Relaxed structures from a DFT study of Pd on Mg's site in Mg3CdTe4 (P-43m)

They can include metastable forms and reference structures, such as a clean host or a free molecule. Learned potentials proposed many of the starting structures, and made any amorphous part.

A periodic cell (Cd6Mg17PdTe24, charge +3, net moment 1 μB), relaxed in HSE06:
48
Lattice="6.4584 -6.4584 6.4584 6.4584 -6.4584 -6.4584 6.4584 12.9167 0" pbc="T T T"
Te 8.079 1.639 -4.779
Te 11.282 4.812 -4.774
Te 8.099 -4.734 -4.621
Mg 9.783 0.01 -3.358
Mg 9.585 6.448 -3.351
Pd 6.452 -3.231 -3.315
Mg 12.933 3.172 -3.24
Mg 9.801 -6.559 -3.144
Te 4.877 -4.638 -1.832
Te 8.034 -1.824 -1.84
Te 11.269 1.593 -1.65
Te 8.097 4.85 -1.655
Te 11.267 -11.244 -1.601
Te 11.362 -4.922 -1.587
Te 14.569 -1.648 -1.645
Te 4.818 1.641 -1.624
Te 14.555 4.809 -1.633
Cd 6.486 -6.45 -0.062
Cd 6.434 -0.027 -0.061
Mg 9.683 3.225 -0.051
Mg 9.751 -3.342 -0.01
Mg 16.14 -3.235 0
Mg 3.157 -3.125 -0.012
Cd 12.909 -0.04 -0.036
Mg 16.072 3.154 0.029
Mg 3.299 3.298 0.025
Cd 6.463 6.485 -0.041
Cd 13.032 -6.518 0.07
Cd 19.253 0.04 0.07
Te 8.13 1.544 1.546
Te 11.237 4.911 1.542
Te 8.06 -4.821 1.584
Te 4.852 -1.651 1.586
Te 11.238 -1.65 1.583
Te 8.125 8.1 1.582
Te 14.435 1.672 1.654
Te 4.93 4.779 1.654
Te 11.262 -8.182 1.843
Mg 6.452 -3.239 3.237
Mg 12.887 -3.184 3.217
Mg 9.692 -0.03 3.237
Mg 6.547 3.137 3.229
Mg 12.809 3.31 3.224
Mg 9.671 6.481 3.233
Mg 9.57 -6.365 3.327
Te 11.256 1.637 4.816
Te 8.096 -1.687 4.853
Te 14.457 4.907 4.867

A periodic cell (Cd6Mg17PdTe24), relaxed in HSE06:
48
Lattice="6.4584 -6.4584 6.4584 6.4584 -6.4584 -6.4584 6.4584 12.9167 0" pbc="T T T"
Cd 6.47 -6.382 -6.278
Te 8.083 1.689 -4.821
Te 11.289 4.758 -4.819
Te 8.119 -4.87 -4.508
Mg 9.805 0.122 -3.312
Mg 9.575 6.333 -3.309
Mg 9.841 -6.597 -3.193
Pd 6.456 -3.232 -3.215
Mg 13.022 3.241 -3.236
Te 8.129 -1.599 -1.937
Te 11.25 8.054 -1.933
Te 14.576 -1.618 -1.672
Te 8.197 -8.144 -1.564
Te 11.371 -4.913 -1.591
Te 4.731 1.684 -1.555
Te 11.346 1.687 -1.634
Te 8.038 4.762 -1.634
Te 11.308 -11.245 -1.533
Cd 6.426 -6.407 -0.186
Mg 3.285 -3.218 -0.182
Mg 9.635 -3.241 -0.184
Cd 6.508 -0.055 -0.181
Mg 16.147 -3.238 -0.045
Cd 12.892 -0.04 -0.017
Mg 9.693 3.225 0.008
Cd 6.493 6.485 -0.014
Mg 9.741 -9.694 0.194
Cd 12.899 -6.555 0.186
Mg 3.175 3.224 0.201
Te 8.03 -4.775 1.518
Te 4.898 -1.691 1.518
Te 11.197 -1.681 1.561
Te 8.106 1.548 1.58
Te 11.28 4.909 1.571
Te 8.182 8.135 1.559
Te 14.47 1.615 1.659
Te 4.909 4.836 1.659
Te 11.247 -8.06 1.958
Mg 6.462 -3.234 3.242
Mg 12.817 -3.245 3.222
Mg 6.512 3.161 3.227
Mg 12.865 3.293 3.22
Mg 9.727 6.524 3.243
Mg 9.542 -6.318 3.28
Mg 9.654 -0.073 3.251
Te 11.27 1.609 4.789
Te 8.071 -1.683 4.929
Te 14.464 4.906 4.865

A periodic cell (Cd6Mg17PdTe24, charge +2, net moment 2 μB), relaxed in HSE06:
48
Lattice="6.4584 -6.4584 6.4584 6.4584 -6.4584 -6.4584 6.4584 12.9167 0" pbc="T T T"
Te 8.083 1.668 -4.791
Te 11.293 4.78 -4.789
Te 8.019 -4.796 -4.607
Mg 9.79 0.063 -3.336
Mg 9.592 6.39 -3.334
Mg 9.774 -6.554 -3.155
Pd 6.458 -3.229 -3.208
Mg 12.976 3.191 -3.233
Te 4.88 -4.786 -1.835
Te 8.036 -1.671 -1.835
Te 11.289 -11.246 -1.6
Te 8.15 -8.138 -1.587
Te 11.344 -4.898 -1.607
Te 14.577 -1.634 -1.649
Te 11.304 1.628 -1.642
Te 4.774 1.678 -1.583
Te 8.078 4.818 -1.644
Mg 9.699 -3.293 -0.07
Mg 3.222 -3.17 -0.069
Cd 6.497 -6.48 -0.05
Mg 16.149 -3.237 -0.019
Cd 6.429 0.016 -0.047
Cd 12.919 -0.031 -0.025
Mg 9.691 3.224 -0.034
Cd 6.467 6.475 -0.023
Cd 13.017 -6.479 0.054
Cd 19.277 0.005 0.052
Mg 16.162 3.166 0.1
Mg 3.219 3.284 0.101
Te 8.077 -4.816 1.576
Te 11.232 -1.658 1.566
Te 4.847 -1.648 1.579
Te 8.128 1.564 1.576
Te 11.253 4.889 1.571
Te 8.148 8.109 1.567
Te 14.478 1.649 1.659
Te 4.903 4.8 1.661
Te 11.352 -8.124 1.856
Mg 6.462 -3.232 3.226
Mg 12.86 -3.2 3.223
Mg 9.696 -0.043 3.233
Mg 6.535 3.167 3.229
Mg 12.842 3.282 3.225
Mg 9.687 6.495 3.231
Mg 9.605 -6.367 3.314
Te 8.031 -8.03 4.849
Te 11.269 1.623 4.811
Te 8.093 -1.677 4.858

A periodic cell (Cd6Mg17PdTe24, charge +1, net moment 1 μB), relaxed in HSE06:
48
Lattice="6.4584 -6.4584 6.4584 6.4584 -6.4584 -6.4584 6.4584 12.9167 0" pbc="T T T"
Cd 6.429 -6.412 -6.311
Te 8.09 1.665 -4.783
Te 11.288 4.785 -4.779
Te 8.189 -4.899 -4.558
Pd 6.46 -3.235 -3.545
Mg 9.732 0.009 -3.294
Mg 9.647 6.445 -3.293
Mg 12.973 3.188 -3.229
Mg 9.854 -6.621 -3.131
Te 4.933 -4.689 -1.904
Te 7.985 -1.773 -1.907
Te 14.577 -1.634 -1.654
Te 11.369 -4.908 -1.58
Te 11.287 1.614 -1.644
Te 4.783 1.683 -1.578
Te 8.092 4.835 -1.648
Te 14.601 4.772 -1.581
Te 11.297 -11.248 -1.54
Cd 6.462 -6.408 -0.133
Mg 9.659 -3.284 -0.118
Mg 3.261 -3.18 -0.116
Cd 6.465 -0.06 -0.131
Mg 16.149 -3.234 -0.007
Cd 12.902 -0.04 -0.017
Mg 9.688 3.225 -0.019
Cd 6.483 6.488 -0.015
Mg 16.149 3.204 0.141
Mg 3.236 3.25 0.139
Cd 12.95 -6.522 0.15
Te 8.034 -4.78 1.565
Te 4.889 -1.685 1.565
Te 11.205 -1.673 1.566
Te 8.106 1.541 1.557
Te 11.273 4.913 1.552
Te 8.174 8.126 1.569
Te 14.468 1.63 1.665
Te 4.912 4.821 1.668
Te 11.191 -8.025 1.914
Mg 12.863 -3.195 3.224
Mg 9.667 -0.051 3.245
Mg 6.529 3.154 3.224
Mg 12.847 3.295 3.218
Mg 9.715 6.504 3.244
Mg 9.524 -6.297 3.338
Mg 6.46 -3.233 3.265
Te 11.265 1.625 4.806
Te 8.085 -1.676 4.917
Te 14.465 4.896 4.873

A periodic cell (Cd6Mg17PdTe24, charge +4), relaxed in DD-RSH-CAM:
48
Lattice="6.4584 -6.4584 6.4584 6.4584 -6.4584 -6.4584 6.4584 12.9167 0" pbc="T T T"
Te 8.07 1.653 -4.752
Te 11.298 4.804 -4.749
Te 7.976 -4.589 -4.596
Mg 9.836 0.081 -3.362
Mg 9.543 6.383 -3.352
Mg 12.966 3.187 -3.217
Mg 9.756 -6.504 -3.119
Pd 6.445 -3.211 -3.107
Te 4.818 -4.698 -1.825
Te 8.112 -1.77 -1.835
Te 11.277 -11.247 -1.646
Te 8.119 -8.104 -1.614
Te 11.347 -4.891 -1.589
Te 14.584 -1.649 -1.614
Te 4.799 1.646 -1.604
Te 11.299 1.628 -1.63
Te 8.083 4.822 -1.628
Cd 6.524 -6.503 0.023
Cd 13.086 -6.46 0.008
Mg 9.787 -3.341 0.041
Mg 16.144 -3.232 0.036
Mg 3.142 -3.118 0.035
Cd 6.4 0.033 0.02
Cd 12.928 -0.028 -0.022
Cd 19.203 -0.008 0.012
Mg 16.087 3.106 -0.007
Mg 9.693 3.228 -0.036
Mg 3.286 3.35 -0.005
Cd 6.456 6.481 -0.023
Te 8.111 -4.839 1.617
Te 4.814 -1.625 1.624
Te 11.256 -1.629 1.614
Te 8.148 1.574 1.57
Te 11.234 4.881 1.574
Te 8.123 8.086 1.608
Te 14.462 1.694 1.689
Te 4.913 4.762 1.686
Te 11.376 -8.303 1.835
Mg 6.462 -3.234 3.206
Mg 12.868 -3.189 3.247
Mg 9.716 0.011 3.236
Mg 9.665 6.452 3.233
Mg 9.627 -6.415 3.344
Mg 6.564 3.145 3.254
Mg 12.815 3.312 3.261
Te 8.104 -1.672 4.807
Te 11.256 1.647 4.849
Te 8.029 -8.024 4.875

A periodic cell (Cd6Mg17PdTe24, charge +3, net moment 1 μB), relaxed in DD-RSH-CAM:
48
Lattice="6.4584 -6.4584 6.4584 6.4584 -6.4584 -6.4584 6.4584 12.9167 0" pbc="T T T"
Te 8.084 1.644 -4.773
Te 11.279 4.807 -4.769
Te 8.132 -4.693 -4.607
Mg 9.79 0.015 -3.37
Mg 9.578 6.441 -3.362
Pd 6.451 -3.232 -3.322
Mg 12.926 3.166 -3.238
Mg 9.804 -6.556 -3.122
Te 8.053 -1.873 -1.857
Te 4.857 -4.59 -1.848
Te 11.259 1.595 -1.657
Te 8.108 4.85 -1.66
Te 11.263 -11.242 -1.617
Te 11.37 -4.917 -1.585
Te 14.577 -1.652 -1.649
Te 4.818 1.645 -1.636
Te 14.552 4.805 -1.639
Mg 9.683 3.225 -0.055
Cd 6.492 -6.462 -0.044
Mg 9.771 -3.361 0.013
Mg 16.141 -3.234 -0.001
Mg 3.137 -3.107 0.013
Cd 6.423 -0.015 -0.046
Cd 12.903 -0.045 -0.043
Mg 16.053 3.129 0.009
Mg 3.318 3.322 0.004
Cd 6.467 6.49 -0.045
Cd 13.046 -6.515 0.064
Cd 19.237 0.039 0.064
Te 8.136 1.55 1.545
Te 11.23 4.901 1.544
Te 8.068 -4.824 1.596
Te 11.235 -1.653 1.593
Te 4.843 -1.648 1.598
Te 8.126 8.103 1.592
Te 14.431 1.67 1.657
Te 4.934 4.778 1.657
Te 11.231 -8.221 1.853
Mg 6.453 -3.238 3.233
Mg 12.896 -3.176 3.218
Mg 9.693 -0.022 3.23
Mg 6.557 3.139 3.227
Mg 12.805 3.308 3.224
Mg 9.671 6.474 3.227
Mg 9.565 -6.371 3.346
Te 8.102 -1.688 4.836
Te 11.25 1.643 4.812
Te 14.451 4.904 4.872

A periodic cell (Cd6Mg17PdTe24, charge +2), relaxed in DD-RSH-CAM:
48
Lattice="6.4584 -6.4584 6.4584 6.4584 -6.4584 -6.4584 6.4584 12.9167 0" pbc="T T T"
Cd 12.829 6.533 -6.322
Te 8.084 1.637 -4.771
Te 11.266 4.805 -4.768
Te 8.222 -4.817 -4.559
Pd 6.449 -3.243 -3.539
Mg 9.734 -0.041 -3.34
Mg 9.621 6.489 -3.335
Mg 12.926 3.166 -3.24
Mg 9.849 -6.609 -3.126
Te 4.917 -4.546 -1.887
Te 7.976 -1.924 -1.895
Te 14.568 -1.658 -1.659
Te 11.242 1.577 -1.664
Te 8.11 4.862 -1.667
Te 11.259 -11.242 -1.572
Te 11.377 -4.939 -1.569
Te 4.805 1.657 -1.623
Te 14.559 4.789 -1.63
Cd 6.472 -6.403 -0.121
Mg 9.714 -3.352 -0.051
Cd 6.435 -0.075 -0.12
Mg 16.134 -3.239 0.002
Mg 3.18 -3.122 -0.05
Cd 12.895 -0.048 -0.033
Mg 9.677 3.222 -0.046
Cd 6.463 6.485 -0.032
Cd 12.982 -6.559 0.141
Mg 16.075 3.181 0.066
Mg 3.285 3.263 0.064
Te 8.109 1.526 1.531
Te 11.245 4.921 1.528
Te 8.031 -4.794 1.585
Te 4.87 -1.682 1.584
Te 11.206 -1.674 1.573
Te 8.144 8.118 1.576
Te 14.433 1.663 1.654
Te 4.922 4.778 1.657
Te 11.134 -8.118 1.918
Mg 12.883 -3.181 3.214
Mg 9.671 -0.043 3.236
Mg 6.535 3.124 3.223
Mg 12.812 3.314 3.218
Mg 9.681 6.486 3.234
Mg 9.509 -6.319 3.346
Mg 6.448 -3.239 3.265
Te 11.246 1.638 4.803
Te 8.095 -1.693 4.887
Te 14.432 4.917 4.883

A periodic cell (Cd6Mg17PdTe24, charge +1, net moment 3 μB), relaxed in DD-RSH-CAM:
48
Lattice="6.4584 -6.4584 6.4584 6.4584 -6.4584 -6.4584 6.4584 12.9167 0" pbc="T T T"
Te 11.309 -1.648 -4.81
Te 8.088 1.645 -4.801
Te 11.293 4.808 -4.798
Te 8.014 -4.763 -4.749
Mg 9.693 -0.014 -3.27
Mg 9.687 6.471 -3.273
Mg 9.677 -6.464 -3.194
Pd 6.452 -3.231 -3.222
Mg 12.938 3.195 -3.232
Te 4.901 -4.767 -1.692
Te 8.019 -1.705 -1.698
Te 11.273 1.608 -1.654
Te 8.117 4.841 -1.659
Te 11.293 -4.85 -1.629
Te 14.574 -1.651 -1.645
Te 4.802 1.658 -1.617
Te 14.575 4.793 -1.62
Cd 6.494 -6.477 -0.001
Cd 12.972 -6.462 -0.001
Mg 9.685 -3.277 -0.008
Mg 3.234 -3.188 -0.012
Mg 16.152 -3.234 0.008
Cd 6.428 0.003 -0.003
Cd 12.923 -0.019 -0.018
Cd 19.326 -0.003 0.003
Mg 9.691 3.223 -0.033
Mg 16.155 3.181 0.026
Mg 3.222 3.27 0.028
Cd 6.467 6.463 -0.019
Te 8.109 -4.843 1.645
Te 4.808 -1.624 1.643
Te 11.255 -1.648 1.606
Te 8.119 1.61 1.603
Te 14.523 1.648 1.648
Te 11.262 4.838 1.606
Te 8.124 8.099 1.602
Te 11.359 -8.154 1.699
Mg 6.459 -3.232 3.225
Mg 12.901 -3.204 3.23
Mg 9.704 -0.005 3.222
Mg 6.491 3.198 3.225
Mg 12.887 3.255 3.227
Mg 9.681 6.46 3.22
Mg 9.702 -6.459 3.265
Te 8.082 -8.071 4.83
Te 4.819 -4.82 4.814
Te 8.104 -1.647 4.81
Te 11.274 1.641 4.818

A periodic cell (Cd6Mg17PdTe24, net moment 2 μB), relaxed in DD-RSH-CAM:
48
Lattice="6.4584 -6.4584 6.4584 6.4584 -6.4584 -6.4584 6.4584 12.9167 0" pbc="T T T"
Cd 6.469 -6.389 -6.365
Te 8.106 1.62 -4.802
Te 11.271 4.834 -4.799
Te 8.206 -4.844 -4.721
Pd 6.461 -3.246 -3.415
Mg 9.774 -6.515 -3.187
Mg 9.683 -0.057 -3.244
Mg 12.915 3.219 -3.232
Mg 9.694 6.511 -3.24
Te 8.039 -1.789 -1.758
Te 4.871 -4.672 -1.746
Te 11.263 1.608 -1.654
Te 8.114 4.839 -1.656
Te 11.273 -11.257 -1.59
Te 11.347 -4.872 -1.597
Te 14.569 -1.649 -1.646
Te 4.837 1.636 -1.635
Te 14.551 4.818 -1.635
Cd 6.439 -6.387 -0.089
Cd 6.487 -0.081 -0.089
Mg 9.687 -3.277 -0.039
Mg 3.227 -3.184 -0.031
Mg 16.149 -3.233 0.015
Cd 12.905 -0.024 -0.013
Mg 3.272 3.216 0.036
Mg 9.69 3.225 -0.012
Mg 16.114 3.239 0.043
Cd 6.479 6.471 -0.012
Cd 12.913 -6.543 0.098
Te 8.066 -4.807 1.62
Te 4.858 -1.659 1.621
Te 11.252 -1.661 1.617
Te 8.103 1.582 1.586
Te 14.502 1.643 1.645
Te 4.878 4.81 1.646
Te 11.275 4.873 1.586
Te 8.123 8.114 1.623
Te 11.184 -8.085 1.757
Mg 12.919 -3.224 3.219
Mg 9.677 -0.021 3.237
Mg 6.497 3.176 3.223
Mg 12.879 3.274 3.221
Mg 9.702 6.475 3.239
Mg 9.61 -6.404 3.277
Mg 6.461 -3.233 3.252
Te 11.271 1.64 4.815
Te 8.107 -1.665 4.865
Te 14.492 4.862 4.855

A periodic cell (Cd6Mg17PdTe24, charge -1, net moment 1 μB), relaxed in DD-RSH-CAM:
48
Lattice="6.4584 -6.4584 6.4584 6.4584 -6.4584 -6.4584 6.4584 12.9167 0" pbc="T T T"
Cd 6.513 -6.423 -6.375
Te 11.29 -1.626 -4.819
Te 11.275 4.787 -4.837
Te 8.122 -4.858 -4.703
Mg 9.741 -6.521 -3.249
Pd 6.447 -3.24 -3.237
Mg 9.709 0.051 -3.242
Mg 12.957 3.242 -3.24
Mg 9.645 6.393 -3.242
Te 8.114 -1.611 -1.772
Te 11.237 8.055 -1.769
Te 14.548 -1.636 -1.66
Te 11.287 -11.278 -1.591
Te 8.136 -8.127 -1.618
Te 11.296 -4.852 -1.63
Te 4.765 1.652 -1.618
Te 11.301 1.673 -1.641
Te 8.051 4.767 -1.644
Mg 3.268 -3.265 -0.1
Mg 9.624 -3.208 -0.104
Cd 6.493 -0.048 -0.113
Cd 12.866 6.49 -0.117
Mg 16.137 -3.237 -0.025
Cd 12.889 -0.017 -0.009
Mg 9.676 3.222 0.014
Cd 6.466 6.455 -0.008
Mg 9.723 -9.669 0.089
Cd 12.845 -6.519 0.088
Mg 3.177 3.193 0.087
Te 8.045 -4.798 1.572
Te 14.538 -4.803 1.619
Te 4.852 -1.677 1.573
Te 11.23 -1.661 1.605
Te 8.077 1.605 1.619
Te 14.522 1.609 1.637
Te 11.276 4.841 1.616
Te 8.122 8.103 1.609
Te 11.235 -8.08 1.764
Mg 9.616 -6.41 3.211
Mg 12.853 -3.258 3.212
Mg 6.448 -3.238 3.228
Mg 9.648 -0.037 3.234
Mg 6.448 3.201 3.221
Mg 12.902 3.24 3.216
Mg 9.705 6.48 3.234
Te 11.265 1.617 4.798
Te 14.519 4.832 4.821
Te 8.068 -1.657 4.866

A periodic cell (Cd6Mg17PdTe24, charge -2), relaxed in DD-RSH-CAM:
48
Lattice="6.4584 -6.4584 6.4584 6.4584 -6.4584 -6.4584 6.4584 12.9167 0" pbc="T T T"
Te 11.281 4.832 -4.855
Te 8.028 -4.764 -4.779
Te 11.241 -1.636 -4.837
Mg 9.621 -6.416 -3.31
Pd 6.441 -3.252 -3.232
Mg 12.868 -3.228 -3.237
Mg 9.605 -0.048 -3.183
Mg 12.904 3.255 -3.235
Mg 9.747 6.491 -3.185
Te 4.86 -4.781 -1.694
Te 11.237 -4.807 -1.657
Te 8.029 -1.703 -1.707
Te 11.262 1.639 -1.653
Te 8.089 4.801 -1.656
Te 8.122 11.245 -1.662
Te 14.538 -1.647 -1.644
Te 4.812 1.617 -1.644
Te 14.544 4.825 -1.648
Mg 9.604 -3.183 -0.05
Cd 6.513 -0.073 -0.066
Cd 12.85 6.51 -0.06
Mg 9.731 -9.62 0.018
Cd 12.782 -6.516 0.019
Mg 3.291 -3.289 -0.043
Mg 16.136 -3.239 0.014
Cd 0.118 0.036 0.012
Cd 12.899 0.004 0.004
Mg 3.165 3.149 0.018
Mg 9.678 3.224 0.01
Cd 6.46 6.431 0.009
Te 8.084 -4.831 1.634
Te 14.53 -4.846 1.606
Te 4.814 -1.638 1.633
Te 11.267 -1.65 1.638
Te 8.073 1.645 1.646
Te 14.573 1.619 1.618
Te 8.085 8.093 1.644
Te 11.324 -8.172 1.686
Te 11.283 4.798 1.651
Mg 9.734 -6.511 3.149
Mg 12.902 -3.27 3.221
Mg 6.449 -3.233 3.217
Mg 9.662 -0.013 3.23
Mg 12.944 3.206 3.222
Mg 9.695 6.459 3.233
Te 8.079 -1.634 4.827
Te 11.278 1.625 4.819
Te 11.28 8.082 4.827

A periodic cell (Cd6Mg17PdTe24), relaxed in DD-RSH-CAM:
48
Lattice="6.4584 -6.4584 6.4584 6.4584 -6.4584 -6.4584 6.4584 12.9167 0" pbc="T T T"
Cd 6.47 -6.382 -6.277
Te 11.361 -1.626 -4.794
Te 8.089 1.692 -4.817
Te 11.285 4.753 -4.813
Te 8.122 -4.866 -4.501
Mg 9.805 0.123 -3.309
Mg 9.575 6.334 -3.311
Mg 9.841 -6.598 -3.195
Pd 6.454 -3.233 -3.214
Mg 13.023 3.242 -3.236
Te 8.132 -1.605 -1.941
Te 11.245 8.056 -1.936
Te 14.581 -1.621 -1.678
Te 8.202 -8.145 -1.567
Te 11.366 -4.911 -1.597
Te 4.726 1.687 -1.561
Te 11.343 1.694 -1.638
Te 8.043 4.759 -1.64
Te 11.303 -11.243 -1.536
Cd 6.427 -6.407 -0.185
Mg 3.285 -3.218 -0.182
Mg 9.635 -3.242 -0.183
Cd 6.508 -0.055 -0.182
Mg 16.147 -3.237 -0.045
Cd 12.892 -0.041 -0.018
Mg 9.693 3.226 0.009
Cd 6.493 6.484 -0.016
Mg 9.741 -9.694 0.194
Cd 12.899 -6.555 0.185
Mg 3.175 3.223 0.202
Te 8.033 -4.77 1.524
Te 4.895 -1.695 1.521
Te 11.191 -1.684 1.565
Te 8.113 1.551 1.584
Te 11.277 4.905 1.577
Te 8.185 8.14 1.562
Te 14.472 1.619 1.662
Te 11.244 -8.064 1.961
Mg 6.459 -3.235 3.243
Mg 12.817 -3.245 3.222
Mg 6.512 3.16 3.226
Mg 12.867 3.293 3.22
Mg 9.727 6.525 3.241
Mg 9.542 -6.319 3.279
Mg 9.654 -0.073 3.253
Te 11.267 1.615 4.785
Te 8.074 -1.689 4.925
Te 14.469 4.904 4.861

A periodic cell (Cd6Mg17PdTe24, charge +2, net moment 2 μB), relaxed in DD-RSH-CAM:
48
Lattice="6.4584 -6.4584 6.4584 6.4584 -6.4584 -6.4584 6.4584 12.9167 0" pbc="T T T"
Te 8.087 1.674 -4.789
Te 11.29 4.775 -4.786
Te 8.022 -4.788 -4.603
Mg 9.789 0.064 -3.34
Mg 9.592 6.389 -3.338
Mg 9.774 -6.553 -3.152
Pd 6.458 -3.229 -3.208
Mg 12.975 3.19 -3.233
Te 4.875 -4.777 -1.839
Te 8.04 -1.68 -1.839
Te 14.58 -1.639 -1.653
Te 11.284 -11.243 -1.607
Te 8.156 -8.144 -1.591
Te 11.341 -4.893 -1.612
Te 11.298 1.631 -1.646
Te 4.77 1.685 -1.586
Te 8.083 4.816 -1.648
Mg 9.701 -3.297 -0.067
Mg 3.22 -3.166 -0.066
Cd 6.499 -6.482 -0.047
Mg 16.149 -3.236 -0.019
Cd 6.426 0.018 -0.045
Cd 12.919 -0.031 -0.025
Cd 19.274 0.003 0.049
Mg 9.691 3.224 -0.033
Cd 6.467 6.474 -0.023
Cd 13.022 -6.477 0.052
Mg 16.16 3.161 0.097
Mg 3.221 3.288 0.099
Te 8.082 -4.813 1.583
Te 4.842 -1.651 1.585
Te 11.227 -1.662 1.569
Te 8.131 1.569 1.579
Te 11.249 4.885 1.575
Te 8.153 8.114 1.571
Te 14.482 1.654 1.664
Te 4.898 4.795 1.665
Te 11.349 -8.132 1.86
Mg 6.462 -3.232 3.227
Mg 12.861 -3.199 3.223
Mg 9.696 -0.042 3.233
Mg 6.536 3.169 3.228
Mg 12.841 3.281 3.225
Mg 9.686 6.493 3.231
Mg 9.606 -6.366 3.317
Te 8.035 -8.034 4.844
Te 11.263 1.627 4.807
Te 8.098 -1.681 4.852

A periodic cell (Cd6Mg17PdTe24, charge +1, net moment 1 μB), relaxed in DD-RSH-CAM:
48
Lattice="6.4584 -6.4584 6.4584 6.4584 -6.4584 -6.4584 6.4584 12.9167 0" pbc="T T T"
Cd 6.428 -6.414 -6.312
Te 11.366 -1.641 -4.785
Te 8.094 1.67 -4.78
Te 11.283 4.781 -4.775
Te 8.2 -4.902 -4.552
Pd 6.461 -3.235 -3.556
Mg 9.731 0.009 -3.293
Mg 9.648 6.445 -3.291
Mg 12.972 3.187 -3.229
Mg 9.858 -6.624 -3.127
Te 4.932 -4.679 -1.912
Te 7.985 -1.782 -1.914
Te 14.58 -1.639 -1.657
Te 8.095 4.831 -1.651
Te 11.366 -4.902 -1.584
Te 11.282 1.618 -1.648
Te 4.78 1.689 -1.582
Te 14.606 4.767 -1.585
Te 11.292 -11.244 -1.544
Cd 6.462 -6.409 -0.132
Mg 9.659 -3.284 -0.117
Mg 3.261 -3.179 -0.116
Cd 6.465 -0.058 -0.131
Mg 16.149 -3.234 -0.007
Cd 12.901 -0.04 -0.018
Mg 9.688 3.225 -0.018
Cd 6.483 6.488 -0.015
Cd 12.952 -6.52 0.149
Mg 16.146 3.202 0.14
Mg 3.238 3.25 0.14
Te 8.038 -4.776 1.569
Te 4.885 -1.689 1.569
Te 11.201 -1.677 1.569
Te 8.109 1.546 1.561
Te 11.27 4.908 1.557
Te 8.178 8.131 1.573
Te 14.473 1.634 1.67
Te 11.179 -8.023 1.919
Mg 12.864 -3.195 3.223
Mg 9.667 -0.05 3.244
Mg 6.53 3.155 3.223
Mg 12.846 3.294 3.218
Mg 9.714 6.503 3.244
Mg 9.521 -6.293 3.343
Mg 6.46 -3.233 3.266
Te 11.26 1.629 4.802
Te 8.09 -1.68 4.913
Te 14.469 4.89 4.869

A periodic cell (Cd6Mg17PdTe24, charge -1, atomic moments summing to 0.7 μB), relaxed in r2SCAN+rVV10:
48
Lattice="6.4584 -6.4584 6.4584 6.4584 -6.4584 -6.4584 6.4584 12.9167 0" pbc="T T T"
Cd 6.514 -6.361 -6.415
Te 8.081 -4.669 -4.826
Te 11.276 -1.654 -4.83
Te 8.087 1.581 -4.838
Te 11.279 4.87 -4.824
Mg 9.631 -6.361 -3.265
Pd 6.441 -3.238 -3.238
Mg 9.601 -0.103 -3.2
Mg 6.486 3.2 -3.23
Mg 12.882 3.251 -3.22
Mg 9.74 6.556 -3.21
Te 8.041 -8.031 -1.666
Te 4.856 1.559 -1.678
Te 11.243 1.601 -1.674
Te 8.128 4.842 -1.669
Te 11.297 -4.852 -1.609
Te 4.81 -4.669 -1.644
Te 8.079 -1.811 -1.641
Te 14.545 -1.655 -1.638
Cd 6.394 -6.353 -0.066
Cd 6.49 -0.13 -0.054
Mg 3.269 3.183 -0.062
Mg 16.098 3.249 -0.065
Cd 12.853 -6.565 0.046
Mg 9.699 -3.266 0.033
Mg 16.138 -3.224 0.038
Cd 12.894 -0.002 -0.021
Mg 9.682 3.218 -0.01
Cd 6.464 6.443 -0.009
Mg 9.659 9.707 0.047
Te 11.277 -8.257 1.622
Te 8.066 1.609 1.599
Te 14.535 1.635 1.607
Te 11.291 4.829 1.594
Te 8.102 -4.875 1.66
Te 4.797 -1.602 1.679
Te 11.298 -1.643 1.658
Te 8.066 8.086 1.672
Mg 9.733 -6.57 3.185
Mg 6.462 -3.24 3.207
Mg 9.67 0.012 3.219
Mg 6.444 3.191 3.223
Mg 12.916 3.244 3.221
Mg 9.7 6.43 3.224
Te 8.095 -1.642 4.807
Te 11.272 1.654 4.829
Te 14.525 4.833 4.839
Te 11.268 8.091 4.806
